## Si-terminated CoSi<sub>2</sub>(111)/Ti(0001) coincidence interface containing interstitial N, A = 0.86 nm² per solute, coincidence lattice of 7:12 surface meshes, azimuthal rotation 10.9°, Ti strained by -2.2% and -2.2%
r2SCAN meta-GGA results
remark: not checked against measurements; an idealized interface, with no sites tried inside the Ti; the partner has distorted; it has slipped into the other material's first layer; the host has moments that may be an artifact; the interface was relaxed in a higher electronic state
segregation energy from its most stable form, which pushes one Co off its site into an interstice, in bulk CoSi2 (negative if bound) (most stable site): -5.45 eV